Simulation summary

[LDA] SnGe2SiO8 [Cmmm], -1.5% uniaxial strain along [100], other dimensions held: energy relative to the unstrained cell = 3.532 meV/atom, uniaxial stress, positive in tension = -8.061 GPa